Within r2SCAN+rVV10, a Si atom (in a molecule with no bond to the surface; bonded to O and 3 C) of intact adsorbed SiMe3(OMe) on amorphous SiO2 with 4.1 OH per nm² (coverage 0.69 per nm²) (remark: one small patch, and a learned potential made the glass; the surface is metastable, as it has a lower form) is found to have an interatomic distance between bonded Si and O atoms of 1.69 Å, an interatomic distance between bonded Si and C atoms of 1.86 Å and a vertical offset Δz from the highest non-H atom of the pre-adsorption surface of 0.1 Å.